Computed values

Compound; System; Functional; Remark; Harmonic frequency [cm⁻¹]
hydroxylated α-cristobalite SiO2(101) (single silanols, 4.9 OH/nm²); band of the O-H stretch of OH bonded to Si (one mode per cell) at the reacting site before the step O-SiMe3* + BCl3 → O-BCl2* + SiMe3Cl (earlier: SiMe3(NMe2) binds at O-H and loses NMe2 as HNMe2), 1.6 nm² per periodic cell; rev-vdW-DF2; such values missed their lab check in r2SCAN+rVV10; 3653